Simulation summary

r²SCAN predicts that tetragonal ordered Nb0.8Ta0.2N [#139] has a volume of 10.8 Å³/atom.
GGA-PBEsol predicts that monoclinic ordered In0.75Ga0.25N [#6] (under biaxial strain of +2% in the (010) plane) has an energy relative to the unstrained cell of 8.753 meV/atom and a mean in-plane stress, positive in tension of 5.047 GPa.
GGA-PBE predicts that rhombohedral RbLuF4 [#166] has an electron effective mass of 0.50 m_e.
GGA-PBE predicts that trigonal RhPt2 [#164] (under biaxial strain of +1.5% in the (0001) plane) has a lattice constant a of 2.819 Å, a lattice constant c of 6.694 Å, a density of 17.78 g/cm³, a mean distance to the nearest neighbour of 2.735 Å, a shortest distance from Rh to its first shell of neighbours of 2.735 Å and a longest distance from Rh to its first shell of neighbours of 2.819 Å.
GGA-PBE predicts that rhombohedral TiVC2 [#166] has a formation energy of -0.68 eV/atom.
PBE+D3(BJ) gives orthorhombic W2MoVS8 [#25] a longest distance from Mo to its first shell of neighbours of 2.388 Å.
PBE+D3(BJ) gives trigonal HfTe2 [#164] (under biaxial strain of -2% in the (0001) plane) a lowest optical phonon at the zone centre (negative if imaginary) of 103.6 cm⁻¹.
GGA-PBEsol predicts that cubic ordered SrHf0.5Zr0.5O3 [#225] (remark: without LO-TO splitting) has a highest zone-center phonon of 863 cm-1.
GGA-PBEsol gives orthorhombic Ta2NbN3 [#25] (+1% strain applied along the [010] axis) a longest distance from Ta to its first shell of neighbours of 2.161 Å and a mean transverse strain of -0.255 %.
GGA-PBEsol predicts that NaLaAg2Zn2 [Cm] (+1.6% uniaxial strain along [010]) has a longest distance from La to its first shell of neighbours of 3.782 Å and a mean transverse strain of -0.497 %.
LDA predicts that trigonal GeBi3SbTe7 [#156] has a hole mass (harmonic mean over directions) of 0.120 m_e.
GGA-PBE gives monoclinic In3BAs4 [#6] a lattice constant a of 6.801 Å, a lattice constant b of 4.099 Å, a lattice constant c of 7.209 Å, a density of 5.412 g/cm³, a mean distance to the nearest neighbour of 2.390 Å and a β of the conventional cell of 90.12 °.
HSE06@PBE predicts that trigonal YGa2N3 [#156] has a calculated smallest direct gap of 2.316 eV.
GGA-PBEsol predicts that tetragonal InGa2N3 [#119] has a volume of 12.6 Å³/atom.
optB88-vdW gives monoclinic ordered W0.5Mo0.5Ge0.5Si1.5 [#6] (under biaxial strain of +1% in the (001) plane) a density of states within about 0.4 eV of the Fermi level of 0.152 states/eV per atom.
LDA gives hexagonal Sm2O3 [#164] a magnetic moment of 2.00 μB/atom.
rev-vdW-DF2 predicts that Mo3Se4Te2 [P-3m1] has a volume of 22.0 Å³/atom.
GGA-PBE gives hexagonal ZnSe [#186] (same cell size and shape as ZnS) an elastic constant C33 of 171.6 GPa and an elastic constant C44 of 18.70 GPa.
SevenNet-0+D3(BJ) (machine-learned potential) predicts that Cs4BiTaF12 [P-3m1] (-3% uniaxial strain along [1-100]) has a volume of 22.2 Å³/atom.
r²SCAN predicts that GaAl3N4 [Pmm2] has a lowest optical phonon at the zone centre (negative if imaginary) of 198.8 cm⁻¹.
GGA-PBEsol predicts that La4FeCuO8 [Cmmm] (+1.6% biaxial strain in the (010) plane, other dimensions held) has a magnetic moment of 0.22 μB/atom.
B3PW91 predicts that AlSb [F-43m] (-3% biaxial strain in the (001) plane) has a calculated smallest direct gap of 3.042 eV. When unstrained AlSb (F-43m) is measured, the smallest direct gap is 2.27 eV (300 K).
GGA-PBE predicts that cubic SrSnO3 (at 5 GPa) has a density of 6.298 g/cm³, a mean distance to the nearest neighbour of 2.200 Å and a mean distance from the Sn site to its 6 nearest neighbours of 2.031 Å. Experimentally, SrSnO3 (orthorhombic, Pnma) at ambient pressure has a density of 6.56 g/cm³ (powder, X-ray density).
GGA-PBEsol predicts that CuAl2-type CrSb2 (alternating spin-up and spin-down (001) planes) has a lattice constant a of 6.379 Å, a lattice constant c of 5.518 Å, a density of 8.742 g/cm³ and a mean distance to the nearest neighbour of 2.762 Å. As measured, CrSb2 (loellingite, Pnnm) has a density of 7.24 g/cm³.